First-principles data

O2 adsorbed on fluorinated anatase TiO2(001), with 4.7 terminal F per nm², coverage 0.78 per nm², intact by r²SCAN+rVV10 (remark: the real surface's reconstruction is left out) => shortest nonbonded distance from adsorbate O to surface Ti 3.32 Å, largest change in O-O bond length on adsorption 0.000 Å